First-principles data

Calculations on MoCl5/Mo5Si3(110) (Si-terminated) with detailed balance with unit sticking on r²SCAN+rVV10//rev-vdW-DF2 (remark: the same calculation in rev-vdW-DF2 missed its lab check on binding energies) yield a log10 of the desorption rate constant in s⁻¹ (200 °C) of -23.8, a log10 of the desorption rate constant in s⁻¹ (300 °C) of -16.3 and a log10 of the desorption rate constant in s⁻¹ (400 °C) of -11.1.
Calculations on the reaction Si2H5* + H* → SiH2* + SiH4(g) (elimination from an adsorbed fragment; the group's SiH3 leaves with the other site's H, and its Si atom bonds to that site) at two bonded surface atoms (Ge-Si2H5 and Ge-H) on otherwise passivated Si(110):H surface (cell area 1.25 nm²) with transition-state theory on RPBE//r²SCAN+rVV10 (remark: not checked against measurements; a lower path may exist) yield a log10 of the rate constant of crossing the barrier in s⁻¹ (400 °C) of -4.7, a log10 of the rate constant of crossing the barrier in s⁻¹ (600 °C) of -0.4, a log10 of the rate constant of crossing the barrier in s⁻¹ (800 °C) of 2.3 and a log10 of the rate constant of crossing the barrier in s⁻¹ (1000 °C) of 4.2.